Computed values

When a Fe_{Si} center in 4H-SiC (4H polytype, charge -1, spin 5/2, on the hexagonal site of Si, about C3v symmetry, nucleus: C with 4 Si at 1.88 to 1.89 Å, 4.76 Å from the atom with the most spin, mean of 3 alike) is calculated with hybrid DFT (HSE06), the ¹³C Fermi contact term a is 1.95 MHz, the dipolar part of the ¹³C hyperfine interaction, (A∥ − A_iso)/2 is 0.42 MHz, the ∫(ρ↑ − ρ↓) dV over the atom's Voronoi cell is 0.013 electrons, the l = 0 projected spin population in the atom's PAW sphere is 0.002 electrons and the net p-electron spin within the atom's projector augmented-wave sphere is 0.007 electrons. We ran DD-PBE0 on HSE06 geometries on the C_{Si}–Au_{Si} complex in Si (charge -1, spin 1, about C3v symmetry, nucleus: C with 3 Si at 1.92 Å and 1 Au at 2.26 Å, part of the defect, 2.26 Å from the atom with the most spin) and found that its ¹³C Fermi contact term a is -4.00 MHz, its dipolar part of the ¹³C hyperfine interaction, (A∥ − A_iso)/2 is -1.18 MHz and its ∫(ρ↑ − ρ↓) dV over the atom's Voronoi cell is 0.027 electrons. We ran PBEsol on HSE06 geometries on a F_{C} center in cubic diamond (C) (charge -1, spin 1, about C3v symmetry, nucleus: C with 4 C at 1.54 to 1.56 Å, 2.56 Å from the atom with the most spin, mean of 6 alike) and found that its ¹³C Fermi contact term a is 4.71 MHz, its dipolar part of the ¹³C hyperfine interaction, (A∥ − A_iso)/2 is 0.61 MHz and its ∫(ρ↑ − ρ↓) dV over the atom's Voronoi cell is 0.007 electrons. We ran PBEsol on HSE06 geometries on the Va_{O}–C_{Si} complex in quartz (SiO₂) (space group P3₂21, No. 154) (charge -1, spin 1/2, about C1 symmetry, nucleus: C with 2 O at 1.35 to 1.38 Å and 1 Si at 1.87 Å, part of the defect and with the most spin) and found that its ¹³C Fermi contact term a is 56.8 MHz, its dipolar part of the ¹³C hyperfine interaction, (A∥ − A_iso)/2 is 67.7 MHz and its ∫(ρ↑ − ρ↓) dV over the atom's Voronoi cell is 0.634 electrons. When the Va_{O}–C_{O} complex in baddeleyite-type HfO₂ (charge -1, spin 1/2, on the O site with 4 Hf at a mean 2.20 Å and the O site with 3 Hf at a mean 2.08 Å, about C1 symmetry, nucleus: C with 4 Hf at 2.09 to 2.17 Å, part of the defect, 4.36 Å from the atom with the most spin) is calculated with r2SCAN on HSE06 geometries (remark: in a test radical the isotropic part was over 25% off the all-electron value), the ¹³C Fermi contact term a is 11.5 MHz and the dipolar part of the ¹³C hyperfine interaction, (A∥ − A_iso)/2 is 4.53 MHz. When the N_{O}–C_{O} complex in monoclinic Ga₂O₃ (charge 0, spin 1/2, on the O site with 3 Ga at a mean 1.87 Å and the O site with 3 Ga at a mean 1.87 Å, about Cs symmetry, nucleus: C with 1 N at 1.43 Å and 3 Ga at 2.01 to 2.06 Å, part of the defect and with the most spin) is calculated with hybrid DFT (HSE06) (remark: this charge is never the stable one), the ¹³C Fermi contact term a is 40.3 MHz, the dipolar part of the ¹³C hyperfine interaction, (A∥ − A_iso)/2 is 48.7 MHz, the ∫(ρ↑ − ρ↓) dV over the atom's Voronoi cell is 0.498 electrons, the l = 0 projected spin population in the atom's PAW sphere is 0.015 electrons and the net p-electron spin within the atom's projector augmented-wave sphere is 0.262 electrons. When a Cᵢ center in m-ZrO₂ (charge +3, spin 1/2, about C1 symmetry, nucleus: C with 3 O at 1.35 to 1.39 Å and 3 Zr at 2.65 to 2.76 Å, part of the defect and with the most spin) is calculated with DD-PBE0 on HSE06 geometries (remark: this charge is never the stable one), the ¹³C Fermi contact term a is 432 MHz, the dipolar part of the ¹³C hyperfine interaction, (A∥ − A_iso)/2 is 61.0 MHz and the ∫(ρ↑ − ρ↓) dV over the atom's Voronoi cell is 0.582 electrons. We ran PBEsol on HSE06 geometries on a C_{N} center in aluminum nitride AlN (charge 0, spin 1/2, about Cs symmetry, nucleus: C with 4 Al at 1.93 to 2.03 Å, part of the defect and with the most spin) and found that its ¹³C Fermi contact term a is 24.6 MHz, its dipolar part of the ¹³C hyperfine interaction, (A∥ − A_iso)/2 is 47.3 MHz and its ∫(ρ↑ − ρ↓) dV over the atom's Voronoi cell is 0.533 electrons.